gaseous Ru(Me-amd)2, name: bis(N,N'-dimethylacetamidinato)ruthenium
functional: ωB97M-V//ωB97X-D3(BJ)
remark: not checked against measurements; a ground state's spin is unsure
adiabatic ionization energy: 6.22 eV

gas-phase reaction Sc(NMe2)3 → ScH(NMe2)2 + MeN=CH2
functional: CCSD(T)//PBE0-D3(BJ)
remark: not checked against measurements
reaction enthalpy at 298 K: 197.2 kJ/mol

SiOCH model surface of methylated a-SiO₂ (2.8 Si-CH₃/nm², 1.4 OH/nm²), reaction Ru(tmm)(CO)3 → Ru(tmm)(CO)2* + CO (Ru(tmm)(CO)3 = tricarbonyl(trimethylenemethane)ruthenium) at a full inhibitor layer of butyl(dimethylamino)dimethylsilane (bound by SiMe2(nBu)(NMe2) + H* → SiC6H15* + C2H7N; 0.7 per nm²), supercell area 1.45 nm², p_gas = 10 Pa
functional: transition-state theory on rev-vdW-DF2//r²SCAN+rVV10
remark: not checked against measurements; one patch of a glass that a learned potential made; the slab may have a lower form; with estimated vibrations
Arrhenius activation energy of desorption of the gaseous product (250 °C): 0.15 eV
log10 of the rate constant of desorption of the gaseous product in s⁻¹ (250 °C): 12.5

amorphous Si3N4 with 4.3 NH2 and 4.3 NH per nm², reaction CH3O3S* + H2O → MeSO3H + OH* at a full inhibitor layer of methanesulfonic acid (bound by MeSO3H + NH2* → CH3SO3* + NH3; 3.4 per nm²), 1.16 nm² cell
functional: r²SCAN+rVV10
remark: its edge-sharing tetrahedra may be unusually reactive; one patch of a glass that a learned potential made; the slab has a lower form
length of the new O-Si bond in the product: 1.64 Å

a-Al₂O₃ (7.2 OH/nm²), reaction MoCl5 → MoCl5* (between the inhibitors) at a full inhibitor layer of bis(dimethylamino)dimethylsilane (bound by SiMe2(NMe2)2 + H* → SiC4H12N* + C2H7N; 1.8 per nm²), supercell area 1.11 nm², p_gas = 10 Pa
functional: transition-state theory on optB88-vdW//r²SCAN+rVV10
remark: not checked against measurements; from a constrained structure, not a true saddle; one patch of a glass that a learned potential made; the product can fall back, so it assumes a further step that takes 1 s; the slab has a lower form; the top may be a constrained point on the way into the layer; with estimated vibrations
log10 of the net rate per site in s⁻¹, ignoring competing reactions (250 °C): 0.8
log10 of the net rate per site in s⁻¹, ignoring competing reactions (400 °C): -2.9
log10 of the net rate per site in s⁻¹, ignoring competing reactions (550 °C): -5.2

SiPh(OMe)3 adsorbed on hydroxylated anatase TiO2(001), with 4.7 terminal OH per nm², coverage 0.39 × 10¹⁴ cm⁻², molecular state
functional: rev-vdW-DF2//r²SCAN+rVV10
remark: not checked against measurements; the real surface's reconstruction is left out
adsorption energy (negative if bound): -1.13 eV

a-In–Ga–Zn–O with cation ratio In:Ga:Zn = 5:1:6, O atom (bonded to 3 In and 1 Zn; 3.18 Å from the defect) at an O vacancy holding two H (charge +2; as one H on metal and a hydroxyl; the missing O was bonded to 1 In and 3 Zn; nearest metals Zn at 1.8 Å, In at 2.0 Å, Zn at 2.4 Å, Zn at 2.4 Å and In at 3.6 Å)
functional: r2SCAN meta-GGA
remark: such values missed their lab check; a learned potential made the glass; includes a lasting rearrangement of the glass
quadrupole coupling C_Q of ¹⁷O: 2.30 MHz
field-gradient asymmetry η: 0.21

Ni₂Si (Pnma, no. 62), Ni randomly substituted for Si, mean over directions with stationary atoms, defect-to-lattice-site ratio 3.1:100, or 9% of the silicon positions
functional: LDA + Kubo-Greenwood on PBEsol geometries
remark: not checked against measurements
residual resistivity: 60.1 μΩ cm
residual resistivity per defect concentration: 19 μΩ cm per % of sites